## near-interfacial V_O defect containing 2 added Cl atoms, a-Al2O3 on a-InGaZnO4, 0.2 Å from interface 1 on the amorphous InGaZnO4 side
HSE06 results
remark: one site in one model; a lower structure may be missing; not checked against measurements
E_reaction (passivation, Cl2 reservoir) at EF = E_midgap of amorphous InGaZnO4, negative for exothermic: 0.59 eV
passivation reaction energy (negative if exothermic) from 2 HCl, releasing H2, Fermi level at mid-gap of amorphous InGaZnO4: 2.55 eV